Simulation summary

Sr3AuAl3Ge2 in P-62m, no. 189; r2SCAN meta-GGA; shear modulus: 39.1 GPa; Young's modulus: 95.4 GPa; Poisson ratio: 0.22; density: 5.41 g/cm³; hydrostatic bulk modulus: 56.3 GPa; universal anisotropy index: 0.64
Zr3RuZn2 in P-3m1, no. 164; r2SCAN meta-GGA; resistivity times mean free path along worst axis: 47.8 ×10⁻¹⁶ Ω m²
Sc5As4S in Immm; r2SCAN meta-GGA; width of hyperbolic range: 0.00 eV; mean interband ε2 from 800 to 2500 nm: 4.3
BiInBr6 in C2, no. 5; r2SCAN+rVV10; electron mass within layers: 1.2 m_e; electron density of states mass: 2.1 m_e; effective density of conduction states at 300 K: 7.9e+19 per cm³; distance to the next conduction band: 0.63 eV; hole mass: 1.9 m_e; hole mass within layers: 1.9 m_e
CaPtZnSi2 in I-4m2, no. 119; r2SCAN meta-GGA; elastic constant (C11): 185 GPa; elastic constant (C12): 50.6 GPa; elastic constant (C13): 82.9 GPa; elastic constant (C33): 211 GPa; elastic constant (C44): 63.0 GPa; elastic constant (C66): 35.3 GPa
SrAu2Ga in R-3m, no. 166; r2SCAN meta-GGA; states at the Fermi level per eV per atom of its element (Sr 4d): 0.32; states at the Fermi level per eV per atom of its element (Au 5d): 0.082; states at the Fermi level per eV per atom of its element (Ga 4s): 0.066; states at the Fermi level per eV per atom of its element (Ga 4p): 0.72
MgCdSe2 in P3m1, no. 156; r2SCAN+rVV10; field gradient Vzz (Mg): 0.151 ×10²¹ V/m²; field gradient's asymmetry (Mg): 0.00; quadrupole coupling size (Mg): 0.729 MHz; highest NQR line (Mg): 0.219 MHz; field gradient Vzz (Cd): -0.185 ×10²¹ V/m²; field gradient's asymmetry (Cd): 0.00
NaTl(SeO4)2 in C2/m; r2SCAN meta-GGA; field gradient Vzz (Se): -5.96 ×10²¹ V/m²; field gradient's asymmetry (Se): 0.28
BiZrSbO6 in P-31c, no. 163; r2SCAN shifted to the HSE06 gap; refractive index at 589 nm (across c): 2.21; refractive index at 589 nm (along c): 2.15
CsLuS2 in P63/mmc, no. 194; r2SCAN+rVV10; electrons per atom (filled shells, Cs 5p): 5.9; band centre from the valence band top (filled shells, Cs 5p): -8.17 eV; electrons per atom (filled shells, Lu 5d): 1.8; electrons per atom (filled shells, Lu 4f): 14; band centre from the valence band top (filled shells, Lu 4f): -3.54 eV; electrons per atom (filled shells, S 3p): 4.9
MnI2·2H2O in C2/m, no. 12; HSE06 hybrid DFT; computed band gap: 4.26 eV
C12H21BrO3 in P-1, no. 2; r2SCAN+rVV10; nearest neighbours (H–O): 0.97 Å; nearest neighbours (C–H): 1.09 Å; nearest neighbours (C–O): 1.21 Å; nearest neighbours (C–C): 1.49 Å; nearest neighbours (C–Br): 2.02 Å
ScPd2In4 in P4/mmm, no. 123; r2SCAN meta-GGA; reflectance (450 nm): 45 %; reflectance (550 nm): 49 %; reflectance (633 nm): 55 %; reflectance (650 nm): 56 %
ZnMnO(AsO4) in Pnma; r2SCAN+U shifted to the HSE06 gap; refractive index at long wavelengths: 1.89; electronic permittivity: 3.58; refractive index at 589 nm: 1.95; birefringence at long wavelengths: 0.163; birefringence at 589 nm: 0.194; Abbe number: 17
Ta7Fe6B8 in P6/m, no. 175; r2SCAN meta-GGA; states at the Fermi level per eV per atom of its element (Ta 5d): 0.28; states at the Fermi level per eV per atom of its element (Fe 3d): 0.41; states at the Fermi level per eV per atom of its element (B 2p): 0.062
Ba2SrBiO6 in R-3; r2SCAN meta-GGA; sizes of spin moments (with spin-orbit coupling, O): 0.16 μB; net spin moment (with spin-orbit coupling): 1.00 μB per formula unit
LaV(PO4)2 in C2/m; r2SCAN+U; net moment: 0.00 μB/atom
LaIn2GaI6 in R3; r2SCAN+rVV10; computed least direct gap: 2.53 eV; computed band gap with spin-orbit coupling: 2.43 eV
Sc3Pd2Ag in P4/mmm; r2SCAN meta-GGA; elastic constant (C11): 151 GPa; elastic constant (C12): 90.4 GPa; elastic constant (C13): 86.0 GPa; elastic constant (C33): 149 GPa; elastic constant (C44): 40.8 GPa; elastic constant (C66): 41.6 GPa
Ta2Ni21B6 in Fm-3m, no. 225; r2SCAN meta-GGA; elastic constant (C11): 393 GPa; elastic constant (C12): 197 GPa; elastic constant (C44): 103 GPa
Ca2PtGe in Amm2, no. 38; HSE06 hybrid DFT; computed band gap: 0.00 eV
K4CuZn3F12 in I4/mmm; r2SCAN+U; site moments (Cu): 0.81 μB
Y2TeS in R-3m, no. 166; r2SCAN+rVV10; states at Fermi level with spin-orbit coupling: 0.27 per eV per atom
PtRhSe4 in C2/m; r2SCAN+rVV10; states at the Fermi level per eV per atom of its element (Pt 5d): 0.10; states at the Fermi level per eV per atom of its element (Rh 4d): 0.31; states at the Fermi level per eV per atom of its element (Se 4p): 0.24